Y2MgRu2 (space group P4/mbm) by DFT-r2SCAN → V_zz(Y) 6.35 ×10²¹ V/m², EFG asymmetry (Y) 0.99, V_zz(Mg) 2.69 ×10²¹ V/m², EFG asymmetry (Mg) 0.00, Mg quadrupolar coupling magnitude 12.9 MHz, highest zero-field quadrupole resonance frequency of the Mg nuclei 3.88 MHz